A (110) slab of GaAs (gallium(III) arsenide) (d_slab = 12.1 Å) was studied in LAK (remark: doubtful: it includes the strain energy of another functional's geometry), where its surface formation energy equals 0.70 J/m². As measured, it has a surface energy of 0.86 J/m² (zinc-blende, (110) face). Within SevenNet-l3i5 (machine-learned potential), a (110) slab of rock salt barium monoxide (No. 225) (d_slab = 6.0 Å) is found to have a surface formation energy of 0.91 J/m². Within DFT-PBE, a (010) slab of alumotantite (aluminium tantalate) (d_slab = 11.3 Å) (remark: doubtful: it includes the strain energy of another functional's geometry) is found to have a surface formation energy of 1.14 J/m². Within PET-MAD-S 1.6 (machine-learned potential), a (110) slab of GaP (gallium(III) phosphide) (d_slab = 7.7 Å) is found to have a surface formation energy of 0.87 J/m². Measurements on it find a surface energy of 1.9 J/m² (zinc-blende, (110) face). A (10-10) slab of wurtzite gallium antimonide (No. 186) (d_slab = 15.2 Å) was studied in PET-OMAD-S (machine-learned potential), where its surface formation energy equals 0.45 J/m². Within MACE-MPA-0 (machine-learned potential), the (11-20) surface of CdZrCSe (P3m1) (8.0 Å film) is found to have a surface formation energy of -0.30 J/m². The (100) surface of GeSiO4 (P-421m) (8.6 Å film) was studied in DFT-PBE (remark: doubtful: it includes the strain energy of another functional's geometry), where its surface formation energy equals 0.89 J/m². A (001) slab of WGeSi (No. 63) (d_slab = 9.2 Å) was studied in PET-OMat-S (machine-learned potential), where its surface formation energy equals 1.67 J/m². Within PBE+D3(BJ), a (111) slab of In3La (No. 221) (d_slab = 5.5 Å) (remark: doubtful: it includes the strain energy of another functional's geometry) is found to have a surface formation energy of 0.93 J/m². Within PBE+D3, the (110) surface of SnSe2 (I-42d) (10.2 Å film) (remark: doubtful: it includes the strain energy of another functional's geometry) is found to have a surface formation energy of 0.60 J/m². The (0001) surface of 4H-Ag (P63/mmc) (7.0 Å film) was studied in revPBE (remark: doubtful: it includes the strain energy of another functional's geometry), where its surface formation energy equals 0.62 J/m². When Ag (Fm-3m) is measured, the mean surface energy is 1.12 J/m² (polycrystal). Within DFT (LDA), a (100) slab of ordered W0.5Mo0.5Si2 (No. 12) (d_slab = 15.6 Å) (remark: doubtful: it includes the strain energy of another functional's geometry) is found to have a surface formation energy of 2.75 J/m². The (100) surface of ZrHfSe4 (I-4m2) (5.3 Å film) was studied in PET-OMAD-S (machine-learned potential), where its surface formation energy equals 0.31 J/m². The (100) surface of NbAs2 (C2/m) (16.4 Å film) was studied in DFT (r2SCAN) (remark: doubtful: it includes the strain energy of another functional's geometry), where its surface formation energy equals 1.56 J/m². A (11-20) slab of ordered AlP0.8As0.2 (No. 160) (d_slab = 7.9 Å) was studied in LAK (remark: doubtful: it includes the strain energy of another functional's geometry), where its surface formation energy equals 1.02 J/m². A (11-20) slab of Cs4PBr (No. 166) (d_slab = 15.6 Å) was studied in PET-OMat-S (machine-learned potential), where its surface formation energy equals 0.09 J/m². Within DFT-PBEsol, a (001) slab of MoWC (No. 18) (d_slab = 6.0 Å) is found to have a surface formation energy of 3.65 J/m². Within DFT-PBEsol, a (111) slab of CdH2 (No. 225) (d_slab = 8.8 Å) (remark: doubtful: it includes the strain energy of another functional's geometry) is found to have a surface formation energy of 0.16 J/m². Within DFT-PBE, a (010) slab of InBr (indium(I) bromide) (No. 63) (d_slab = 6.0 Å) is found to have a surface formation energy of 0.05 J/m². Within vdW-DF-C09, a (001) slab of NiCo2Fe2 (No. 12) (d_slab = 10.9 Å) (remark: doubtful: it includes the strain energy of another functional's geometry) is found to have a surface formation energy of 3.40 J/m². A (100) slab of ThCr2Si2-type Pd2LaAs2 (d_slab = 12.7 Å) was studied in DFT-PBE (remark: doubtful: it includes the strain energy of another functional's geometry), where its surface formation energy equals 0.98 J/m². Within DFT (r2SCAN), a (100) slab of Li3SbO4 (lithium orthoantimonate) (No. 139) (d_slab = 6.2 Å) is found to have a surface formation energy of 0.78 J/m². Within DFT-PBE, a (11-20) slab of NbKS2 (No. 194) (d_slab = 5.1 Å) (remark: doubtful: it includes the strain energy of another functional's geometry) is found to have a surface formation energy of 0.85 J/m². Within WC, a (100) slab of InAg (No. 12) (d_slab = 14.3 Å) (remark: doubtful: it includes the strain energy of another functional's geometry) is found to have a surface formation energy of 0.66 J/m².